DFT results

At the SOGGA level, MgCuZn3O5 in Imm2 shows an E_form of -1.42 eV/atom.